Calculated properties

| Crystal | Symmetry | Functional | Lowest optical phonon at the zone centre (negative if imaginary) [cm⁻¹] |
|---|---|---|---|
| Ni<sub>2</sub>Ag<sub>2</sub>Sn<sub>3</sub> | Amm2 | DFT-r2SCAN | 24.06 |